Simulation summary

PBEsol run on rhombohedral Sr₄GeSeTe₄ [R3m, no. 160] finished: theoretical density = 5.104 g cm⁻³, average nearest-neighbor distance = 3.168 Å, unit-cell parameter a = 4.537 Å, lattice constant c = 55.44 Å, average Sr-site bond length (6 nearest neighbors) = 3.258 Å
PBEsol run on tetragonal Zr₅C₂N₃ [I4/mmm, no. 139] finished: theoretical density = 7.109 g cm⁻³, average nearest-neighbor distance = 2.277 Å, unit-cell parameter a = 3.254 Å, lattice constant c = 23.04 Å, average Zr-site bond length (6 nearest neighbors) = 2.302 Å